Simulation summary

Crystal, Case, Method, Remark, Δ‡G at 25 °C (greatest increase from the reactants or any preceding local minimum) [kJ/mol]
reaction of PO(OH)₂-OSi(OH)₃ (phosphosilicate glass model cluster) with HF in water to break the P–O bond, "3 extra explicit H2O, [etchant] = 1 M, associative alternative to the lowest pathway found", ωB97M-V/C-PCM//B3LYP-D4, this method missed its lab check, 115.9